Computed values

Task: estimate the r2SCAN + T-matrix and Boltzmann transport result for substitutional hafnium on the indium site (Hf_In) in w-InN (charge +1, no free-carrier scattering, 1e20 defects/cm³, 300 K, relaxation-time approximation) (remark: this method missed its lab check on dopants that give free carriers; the defect's scattering is probably a little low).
Answer: phonon frequency at 50% thermal conductivity accumulation 2.3 THz and cutoff phonon mean free path for 50% accumulation of κ_lat 200 nm

Task: estimate the HSE06 (partly with r2SCAN force constants) + T-matrix and Boltzmann transport result for substitutional titanium on the carbon site (Ti_C) in 3C-SiC in F-43m, no. 216 (charge +1, 1 unpaired electron, Ti relaxed off the site, like an interstitial beside a vacancy, no free-carrier scattering, 1e20 defects/cm³, 300 K, relaxation-time approximation) (remark: the same calculation in r2SCAN missed its lab check on dopants that give free carriers; the defect's scattering is probably a little low; leaves out scattering by the defect's spin or reorientation; may not be converged in the phonon mesh; from a small supercell, whose images affect the defect strongly).
Answer: phonon frequency at 50% thermal conductivity accumulation 1.9 THz and cutoff phonon mean free path for 50% accumulation of κ_lat 4100 nm